DFT results

Within GGA-PBEsol, orthorhombic Si4 Y3 (Cmcm, No. 63) is found to have a formation energy of -0.82 eV per atom.